* SrRh$_2$B$_2$ [Fddd]: r²SCAN mass density 6.94 g cm⁻³, formation energy with respect to competing phases -38 meV atom⁻¹, energy of cohesion 5.66 eV per atom, electronic density of states at the Fermi level N(E$_F$) 0.18 per eV per atom
* Rb$_2$Ag$_2$SnTe$_4$ [Fmm2]: a model fitted to full electron-phonon transport (PBEsol, on bands fitted to HSE06's, with spin-orbit coupling) maximum p-type power factor (direction-averaged, from a model fitted to full matrix elements) 8.8 μW/(cm K²), highest direction-averaged electron power factor (PF), modelled by a fit to full matrix elements 5.7 μW/(cm K²)
* Ca2MnO4 [I4/mmm]: Meep, on r2SCAN with the gap of HSE06 wire-grid PER at 248 nm 28.1 dB, WGP transmittance at 248 nm 46 %
* Y$_6$Al$_3$O [Cmc2$_1$]: r²SCAN calculated band-gap energy 0.00 eV
* ZnTi$_5$N$_6$ [C2/m]: r²SCAN electrical resistivity of a square nanowire 8 nm wide at 300 K (r2SCAN, with any SOC correction) 43.7 μΩ cm, τ$_{Drude}$ (300 K, r2SCAN, SOC-corrected where applicable) 5.5 fs, phonon contribution to the resistivity at 77 K from Ziman's formula with the r2SCAN functional and any spin-orbit coupling (SOC) correction 3.20 μΩ cm, plasma frequency (r2SCAN, with any SOC correction) 4.88 eV, relative increase in electron-phonon resistivity with temperature at 300 K in r²SCAN (spin-orbit correction included, if any) 0.436 % per K, maximum-to-minimum directional resistivity ratio 2.15
* Sc$_4$OsCl$_4$ [C2/c]: r²SCAN magnetic moment per atom 0.00 μB/atom
* LiSb$_4$Te$_7$ [P$\bar{3}$m1]: r2SCAN+rVV10, for the best-conducting or the mean polarisation (remark: above a zero of ε1 at 0.18 eV that is too damped to count) lowest plasmon resonance energy (max-conductivity or avg. polarization) 16.35 eV
* Bi$_2$In$_2$Se$_5$ [P3m1]: r2SCAN+rVV10 K$_0$ 31 GPa